Calculated properties

With PBEsol ΔSCF on r2SCAN+rVV10 geometries, we obtain for a surface O atom (bonded to Si, and to Ti of the adsorbate; 0.5 Å below the adsorbate-free surface's top heavy atom; one of 2 alike) beside the adsorbed product of the step O-H* + O-TiBr3* → (O)2TiBr2* + HBr (earlier: TiBr4 binds at O-H and loses Br as HBr) on a-SiO2 (4.1 OH/nm²) (adsorbed at an areal density of 0.69/nm²) (remark: its lab check passed, but had no case like this; one small patch, and a learned potential made the glass; the surface is metastable, as it has a lower form; the product may have lower forms) an E_B(O 1s) (adsorbate-free surface E_vac = 0, calibrated to one experimental line) of 537.35 eV and a binding energy offset of the oxygen 1s photoemission peak from the substrate's own peak of -0.81 eV.
With r2SCAN ΔSCF, we obtain for an O atom (bonded to 3 Al at 1.70 to 1.86 Å; 2.7 Å from the defect's centre; 3.3 Å into the amorphous Al2O3 from the electrode's outer plane) at interstitial O (1.4 Å outside the electrode's outer plane) in a stack of W(110)/a-Al2O3/W(110) MIM structure with 6.2 added oxygen atoms per nm² (remark: atoms' shifts narrowly missed their lab check; one small model of the interface; the stack has a lower, rebuilt form; the oxide's binding energies are probably too high) an O 1s CEBE (zero at E_F, scale calibrated to one measured line) of 531.72 eV.
Calculations on an O atom (in C5H7O2; bonded to C, and to Al of the surface; accepting an H bond from O; O-C 1.28 Å, O-surface Al 1.99 Å) of reacted acetylacetone (enol) (split into C5H7O2 (on Al) and H (on O)) on hydroxylated α-Al2O3(1-102), with 4.1 terminal OH and 4.1 bridging OH per nm² (coverage 0.82 per nm²) with PBEsol ΔSCF on r2SCAN+rVV10 geometries (remark: other products may be lower) yield an E_B(O 1s) (adsorbate-free surface E_vac = 0, calibrated to one experimental line) of 537.30 eV and a binding energy offset of the oxygen 1s photoemission peak from the substrate's own peak of 1.44 eV.
Calculations on a surface O atom (bonded to Ga and Zn, and to Sn of the adsorbate; 0.7 Å below the adsorbate-free surface's top heavy atom) beside the adsorbed product of the step O-Sn(NMe2)3* + H2O → O-Sn(NMe2)2(OH)* + HNMe2 (earlier: Sn(NMe2)4 binds at O-H and loses NMe2 as HNMe2) on amorphous InGaZnO4 with 6.9 OH per nm² (coverage 0.86 per nm²) with PBEsol ΔSCF on r2SCAN+rVV10 geometries (remark: its lab check passed, but had no case like this; one small patch, and a learned potential made the glass; the surface is metastable, as it has a lower form; the product may have lower forms) yield an E_B(O 1s) (adsorbate-free surface E_vac = 0, calibrated to one experimental line) of 535.10 eV and a binding energy offset of the oxygen 1s photoemission peak from the substrate's own peak of 0.46 eV.
With PBEsol ΔSCF on r2SCAN+rVV10 geometries, we obtain for a surface O atom (bonded to Zr, and to Ti of the adsorbate; accepting an H bond from O; 0.4 Å above the adsorbate-free surface's top heavy atom) beside the adsorbed product of the step O-H* + Ti(NMe2)4 → O-Ti(NMe2)3* + HNMe2 on hydroxylated monoclinic ZrO2(-111), with 4.5 bridging OH per nm² (coverage 0.75 per nm²) (remark: its lab check passed, but had no case like this; the product may have lower forms) an E_B(O 1s) (adsorbate-free surface E_vac = 0, calibrated to one experimental line) of 534.70 eV and a binding energy offset of the oxygen 1s photoemission peak from the substrate's own peak of -0.13 eV.
With PBEsol ΔSCF on r2SCAN+rVV10 geometries, we obtain for an O atom (bonded to H and C, and to 2 Ta of the surface) of intact adsorbed EtOH on clean Ta(110) surface (adsorbed at an areal density of 0.81/nm²) (remark: at best metastable, as a reacted form is lower) a binding energy of the O 1s photoemission line (zero at the Fermi level, calibrated using one measured line) of 533.81 eV.
Calculations on a surface O atom (bonded to 2 Hf, and to Si of the adsorbate; 0.1 Å above the adsorbate-free surface's top heavy atom) beside reacted SiBr4 (split into Br3Si (on Hf and O) and Br (on Hf)) on bare monoclinic HfO2(-111) (coverage 0.76 per nm²) with PBEsol ΔSCF on r2SCAN+rVV10 geometries (remark: its lab check passed, but had no case like this; other products may be lower) yield an E_B(O 1s) (adsorbate-free surface E_vac = 0, calibrated to one experimental line) of 537.02 eV and a binding energy offset of the oxygen 1s photoemission peak from the substrate's own peak of 1.37 eV.
Calculations on an O atom (in O2; bonded to O, and to Ga of the surface; accepting an H bond from O; one of 2 alike) of reacted H2O2 (split into O2 (on Ga) and 2 × H (on O)) on bare β-Ga2O3(010) (coverage 0.73 per nm²) with r2SCAN ΔSCF on r2SCAN+rVV10 geometries (remark: its lab check passed, but had no case like this; the surface is metastable, as it has a lower form; other products may be lower; less sure, as electrons probably drifted into a level that the hole pulls down) yield an E_B(O 1s) (adsorbate-free surface E_vac = 0, calibrated to one experimental line) of 537.58 eV, a binding energy offset of the oxygen 1s photoemission peak from the substrate's own peak of 1.24 eV and a ΔBE_final(O 1s) vs. substrate peak of 0.32 eV.
Calculations on a surface O atom (bonded to 2 H and Zn; donating an H bond to O; 0.6 Å above the adsorbate-free surface's top heavy atom) beside intact adsorbed acetylacetone (enol) on hydroxylated wurtzite ZnO(0001), with 5.6 bridging OH per nm² (coverage 0.92 per nm²) with PBEsol ΔSCF on r2SCAN+rVV10 geometries (remark: the slab has an unscreened polarization field; the slab's own field lowers the top's lines by roughly 0.2 eV against the substrate's; at best metastable, as a reacted form is lower; a bond of the surface opens) yield an E_B(O 1s) (adsorbate-free surface E_vac = 0, calibrated to one experimental line) of 536.37 eV and a binding energy offset of the oxygen 1s photoemission peak from the substrate's own peak of 2.84 eV.
With PBEsol ΔSCF on r2SCAN+rVV10 geometries, we obtain for a surface O atom (bonded to 2 La, and to Ta of the adsorbate; 0.1 Å below the adsorbate-free surface's top heavy atom) beside the adsorbed product of the step O-H* + Ta(NtBu)(NEt2)3 → O-Ta(NtBu)(NEt2)2* + HNEt2 on hydroxyl-covered hexagonal La2O3(0001) bearing 10.0 OH groups per square nanometer (adsorbed at an areal density of 0.83/nm²) (remark: its lab check passed, but had no case like this; one of several forms of this termination; the surface is metastable, as it has a lower form; the product may have lower forms; a little less sure, as it converged slowly) an E_B(O 1s) (adsorbate-free surface E_vac = 0, calibrated to one experimental line) of 532.93 eV.
Calculations on a surface O atom (bonded to 3 Y, and to Si of the adsorbate; 0.2 Å below the adsorbate-free surface's top heavy atom) beside reacted SiMe3Cl (split into C3H9Si (on O) and Cl (on Y)) on fluorinated bixbyite Y2O3(111) with a bridging fluorine density of 3.1 × 10¹⁴ cm⁻² (adsorbed at an areal density of 0.52/nm²) with HSE06 ΔSCF on r2SCAN+rVV10 geometries (remark: its lab check passed, but had no case like this; other products may be lower) yield an E_B(O 1s) (adsorbate-free surface E_vac = 0, calibrated to one experimental line) of 535.90 eV and a binding energy offset of the oxygen 1s photoemission peak from the substrate's own peak of 1.99 eV.
Calculations on an O atom (bonded to 3 Al at 1.84 to 2.27 Å and 1 Pt at 2.12 Å; 2.5 Å into the amorphous Al2O3 from the electrode's outer plane) in a stack of Pt/a-Al2O3/Pt junction with (111)-oriented electrodes with PBEsol ΔSCF on r2SCAN geometries (remark: atoms' shifts narrowly missed their lab check; one small model of the interface; the oxide's binding energies are probably too high) yield an O 1s CEBE (zero at E_F, scale calibrated to one measured line) of 529.73 eV.
Calculations on an O atom (in C4H11O3P; bonded to P, and to Si of the surface) of reacted BuPO3H2 (bonded to the surface, from which Cl came loose) on Si(100)-(2×1), with one Cl on each dimer atom (coverage 0.42 per nm²) with PBEsol ΔSCF on r2SCAN+rVV10 geometries (remark: its lab check passed, but had no case like this; other products may be lower) yield an E_B(O 1s) (adsorbate-free surface E_vac = 0, calibrated to one experimental line) of 538.45 eV.
Calculations on a surface O atom (bonded to 3 W, and to Hf of the adsorbate; 0.1 Å above the adsorbate-free surface's top heavy atom; one of 2 alike) beside the adsorbed product of the step Hf(NMe2)4 → Hf(NMe2)3* + NMe2* on W(110) with half a monolayer of O adsorbed at three-fold hollows in a (2×1) pattern (adsorbed at an areal density of 0.88/nm²) with RPBE ΔSCF on r2SCAN+rVV10 geometries (remark: its lab check passed, but had no case like this; the product may have lower forms) yield a binding energy of the O 1s photoemission line (zero at the Fermi level, calibrated using one measured line) of 531.13 eV.
Calculations on a surface O atom (bonded to 2 Ti, and to Ga of the adsorbate; level with the adsorbate-free surface's top heavy atom) beside intact adsorbed GaMe3 on clean anatase TiO2(101) surface (adsorbed at an areal density of 0.86/nm²) with r2SCAN ΔSCF on r2SCAN+rVV10 geometries (remark: its lab check passed, but had no case like this) yield an E_B(O 1s) (adsorbate-free surface E_vac = 0, calibrated to one experimental line) of 535.71 eV, a binding energy offset of the oxygen 1s photoemission peak from the substrate's own peak of 0.13 eV, an initial-state part of BE(O 1s) − BE(substrate O 1s) of -0.01 eV and a ΔBE_final(O 1s) vs. substrate peak of 0.14 eV.
With PBEsol ΔSCF on r2SCAN geometries, we obtain for an O atom (bonded to 1 Mg at 2.09 Å, 2 Zr at 2.12 to 2.22 Å and 1 Hf at 2.12 Å; bonded to the added Mg; 3.8 Å into the orthorhombic Hf0.5Zr0.5O2 from the electrode's outer plane that the polarization points towards) at Mg on Hf's site (3.0 Å into the orthorhombic Hf0.5Zr0.5O2 from the electrode's outer plane that the polarization points towards) in a stack of orthorhombic Hf0.5Zr0.5O2 sandwiched between two TiN(111) electrodes with 5.6 extra O/nm² (remark: atoms' shifts narrowly missed their lab check; one small model of the interface; the oxide has a head-to-head domain wall; the oxide's binding energies are probably too high) an O 1s CEBE (zero at E_F, scale calibrated to one measured line) of 531.72 eV.
With PBEsol ΔSCF on r2SCAN+rVV10 geometries, we obtain for an O atom (in C5CrO5; bonded to C; 2.4 Å above the adsorbate-free surface's top heavy atom; one of 4 alike) of the adsorbed product of the step Cr(CO)6 → Cr(CO)5* + CO on β-Si3N4(0001) termination carrying 6.0 NH2 + 6.0 NH per nm² (adsorbed at an areal density of 0.67/nm²) (remark: its lab check passed, but had no case like this; the product may have lower forms; less sure, as electrons probably drifted into a level that the hole pulls down) an E_B(O 1s) (adsorbate-free surface E_vac = 0, calibrated to one experimental line) of 537.25 eV.
With PBEsol ΔSCF on r2SCAN+rVV10 geometries, we obtain for an O atom (in C4H10AlO; bonded to C and Al) of reacted AlMe2(OiPr) (split into C4H10AlO (on Cu and O) and CH3 (on O)) on clean Cu2O(111) (adsorbed at an areal density of 0.81/nm²) (remark: its lab check passed, but had no case like this; another termination may be more stable; the surface is metastable, as it has a lower form; includes a rearrangement of the slab; other products may be lower) an E_B(O 1s) (adsorbate-free surface E_vac = 0, calibrated to one experimental line) of 536.21 eV and a binding energy offset of the oxygen 1s photoemission peak from the substrate's own peak of 0.20 eV.
With r2SCAN ΔSCF on r2SCAN+rVV10 geometries, we obtain for a surface O atom (bonded to 2 H and Ge; donating an H bond to Cl, donating an H bond to O; 0.1 Å below the adsorbate-free surface's top heavy atom) beside reacted Cl2 (split into Cl (on Ge) and Cl (with no bond to the surface)) on Ge(100)-(2×1), with one OH and one H on each dimer, and every OH on the same side of the row (coverage 0.78 per nm²) (remark: other products may be lower) an E_B(O 1s) (adsorbate-free surface E_vac = 0, calibrated to one experimental line) of 538.22 eV.
Calculations on an O atom (bonded to 3 Hf at 2.03 to 2.08 Å; 0.2 Å from the defect's centre; 4.2 Å into the monoclinic HfO2(010) from the electrode's outer plane) at an O vacancy (4.1 Å into the monoclinic HfO2(010) from the electrode's outer plane) in a stack of (010)-oriented monoclinic HfO2 between two (001)-oriented TiN electrodes with O added at an areal density of 7.5 nm⁻² with LAK ΔSCF on r2SCAN geometries (remark: atoms' shifts narrowly missed their lab check; one small model of the interface; includes a wider rearrangement of the stack; atoms move off their sites; the defect has rebonded away from its first site; a lower structure may be missing; the oxide's binding energies are probably too high) yield an O 1s CEBE (zero at E_F, scale calibrated to one measured line) of 530.65 eV.
Calculations on the mean line of the regular O atoms 3 to 5.5 Å from the metal in the amorphous Al2O3 in a stack of amorphous Al2O3 sandwiched between TaN(001) electrodes with PBEsol ΔSCF on r2SCAN geometries (remark: one small model of the interface; the stack has a lower, rebuilt form; the oxide's binding energies are probably too high) yield an O 1s CEBE (zero at E_F, scale calibrated to one measured line) of 532.60 eV.
Calculations on an O atom (bonded to 2 Hf at 1.90 to 1.95 Å with an angle of 140°; 2.5 Å from the defect's centre; 2.7 Å into the monoclinic HfO2(001) from the electrode's outer plane) at an O vacancy (1.9 Å into the monoclinic HfO2(001) from the electrode's outer plane) in a stack of TaN(001)/m-HfO2(001)/TaN(001) MIM structure with PBEsol ΔSCF on r2SCAN geometries (remark: atoms' shifts narrowly missed their lab check; one small model of the interface; the stack has a lower, rebuilt form; atoms move off their sites; the oxide's binding energies are probably too high) yield an O 1s CEBE (zero at E_F, scale calibrated to one measured line) of 530.64 eV.
With r2SCAN ΔSCF on r2SCAN+rVV10 geometries, we obtain for a surface O atom (bonded to Ta, and to Al of the adsorbate; 1.2 Å below the adsorbate-free surface's top heavy atom) beside the adsorbed product of the step O-AlEt2* + H2O → O-AlEt(OH)* + C2H6 (earlier: AlEt3 monomer binds at O-H and loses Et as C2H6) on a-Ta2O5 (4.7 OH/nm²) (adsorbed at an areal density of 0.79/nm²) (remark: its lab check passed, but had no case like this; one small patch, and a learned potential made the glass; the surface is metastable, as it has a lower form; the product may have lower forms) an E_B(O 1s) (adsorbate-free surface E_vac = 0, calibrated to one experimental line) of 534.66 eV, a binding energy offset of the oxygen 1s photoemission peak from the substrate's own peak of -0.57 eV, an initial-state part of BE(O 1s) − BE(substrate O 1s) of -0.87 eV and a ΔBE_final(O 1s) vs. substrate peak of 0.30 eV.
Calculations on an O atom (in CO; bonded to C) of the adsorbed product of the step Ni(CO)4 → Ni(CO)3* + CO* on bare Rh(111) (coverage 1.01 per nm²) with r2SCAN ΔSCF on r2SCAN+rVV10 geometries (remark: its lab check passed, but had no case like this; the product may have lower forms) yield a binding energy of the O 1s photoemission line (zero at the Fermi level, calibrated using one measured line) of 530.31 eV.